Calculated properties

Compound & System & Functional & Interatomic distance r(Si-H) for the bond to the departing group [Å] & Imaginary frequency (absolute value) [cm⁻¹] & Length of the forming Si–O bond [Å] & ∠(forming bond, bond to LG) [degrees] \\
\hline
transition state in the aqueous oxidation of the Si-H bond of Si-H on the dimer of a nine-atom cage cut from Si(100) and capped with H (a cluster model of silicon) by H2O2 with HCl & 3 further explicit waters, etchant at 1 mol/L, its parts already together, one-step oxidation; at this point: Si-O forms, H-O forms, Si-H breaks, O-O breaks and H transfer & B3LYP-D4/C-PCM & 1.570 & 795 & 2.928 & 13 \\